Calculated properties

Q: What does r2SCAN give for a neutral Nb vacancy in PbNb3S6 (P63/mcm) (site 4c at 1/3 2/3 0.25, Nb-rich)?
A: The formation energy before geometry optimization is 5.67 eV and the change in total magnetization is 0.0 Bohr magnetons.

Task: estimate the r2SCAN result for a neutral Al vacancy in BaAl(BO3)F2 (P-62c) (Al-rich).
Answer: formation energy before geometry optimization 13.93 eV and change in total magnetization 3 Bohr magnetons

Task: estimate the r2SCAN result for a neutral Ru vacancy in Gd2RuO6 (C2/c) (Ru-rich).
Answer: formation energy before geometry optimization 12.06 eV and change in total magnetization 2 Bohr magnetons

Q: What does r2SCAN give for a neutral B vacancy in RuB2 (Pmmn) (B-rich)?
A: The formation energy before geometry optimization is 1.28 eV and the change in total magnetization is 0.0 Bohr magnetons.

Task: estimate the r²SCAN+rVV10 result for a neutral Mo vacancy in 2H-MoSe2 (P63/mmc) (Mo-rich).
Answer: formation energy before geometry optimization 6.21 eV and change in total magnetization 4 Bohr magnetons

Task: estimate the r2SCAN result for a neutral Co vacancy defect in Fe₇Co₂ (P-3m1) (Co-rich) (remark: ends as Fe on Co's site beside a vacancy of Fe).
Answer: formation energy before geometry optimization 3.12 eV and change in total magnetization -0.5 Bohr magnetons

Task: estimate the r2SCAN result for a neutral Sr vacancy in Sr2CrN3 (P-1) (site 2i at 0.34 0.56 0.3, Sr-rich).
Answer: formation energy before geometry optimization 4.64 eV and change in total magnetization 2 Bohr magnetons

Task: estimate the r2SCAN result for a neutral Pd vacancy defect in Pd₃B (Pnma) (site 8d at 0.18 0.07 0.68, Pd-rich).
Answer: formation energy before geometry optimization 1.78 eV and change in total magnetization 0.0 Bohr magnetons